Simulation summary

HfRh in Pm-3m; RPA on RPBE's orbitals, for r2SCAN+rVV10's lowest face; surface energy in the random phase approximation 1.78 J/m2
stannite CuZn2GaSe4 in I-42m, (110) surface; r2SCAN+rVV10; surface energy σ 0.57 J/m2
monoclinic ordered Cd0.5Zn0.5Te0.25Se0.75 in C2; r²SCAN; hydrogenic donor binding energy 14.2 meV; aB* of a hydrogen-like donor 49.0 Å; static dielectric constant for point-charge screening 10.3
hexagonal ScZrN in P-6m2; r²SCAN; magnetic moment 0.00 μB per atom